First-principles data

Task: estimate the DD-PBE0 on HSE06 geometries result for the Mg-N pair (Mg_{Hf}–N_{O}) in monoclinic HfO2 (charge +2, spin 1/2, on the O site with 3 Hf at a mean 2.08 Å, about C1 symmetry, nucleus: Hf with 7 O at 2.04 to 2.25 Å, 3.06 Å from the atom with the most spin) (remark: the isotropic part lacks core polarization).
Answer: isotropic component of the ¹⁷⁷Hf hyperfine tensor 26.6 MHz and dipolar ¹⁷⁷Hf hyperfine coupling constant T (A∥ = a_iso + 2T) 3.14 MHz